Calculated properties

formula	symmetry	system	measured	method	calculated electronic band gap [eV]
AgAu3Hg4S4	P-1	-	-	GW (G0W0 from r2SCAN)	1.28
RhAsS	Pmn21	(010) surface, 9.4 Å film	bulk RhAsS (phase not stated): band gap = 1.2 eV	r2SCAN+SOC	0.00